Compound	Space group	Case	Theory	Remark	Result
triclinic TaNbSn$_{2}$S$_{4}$Se$_{4}$	No. 2	-	r²SCAN+D3(BJ)	-	volume 23.6 Å³/atom
monoclinic MgBiS$_{2}$Br	No. 12	(100) face, 6.3 Å thick layer	HISS	-	ionization potential 6.21 eV
KSr2Nb3O9	P-3m1	Ca substituting for Sr, 1 in 4	r2SCAN	-	lattice constant a 5.677 Å; lattice constant c 6.935 Å; mean distance from the doped site to its 12 nearest neighbours 2.816 Å; change in volume per atom -0.956 %
tetragonal Ta$_{6}$WMo	No. 139	(100) face, 11.4 Å thick layer	r2SCAN	-	surface energy 2.72 J/m2
orthorhombic ZrPdSn	No. 62	(010) face, 6.8 Å thick layer	rev-vdW-DF2	doubtful: it includes the strain energy of another functional's geometry	surface energy 1.49 J/m2
rhombohedral MnHgSe$_{2}$	No. 166	(11$\bar{2}$0) face, 5.0 Å thick layer	r2SCAN	-	surface energy 0.53 J/m2
H$_{2}$Cd$_{2}$O$_{3}$	-	neutral H vacancy (V$_\text{H}$) in a sheet, supercell of 28 atoms	HISS	-	theoretical gap between filled and empty levels 2.067 eV; net spin moment of the cell 1 μB; largest spin moment on one atom 0.830 μB
tetragonal NbAu	No. 123	(110) face, 10.0 Å thick layer	mBEEF	doubtful: it includes the strain energy of another functional's geometry	surface energy 1.75 J/m2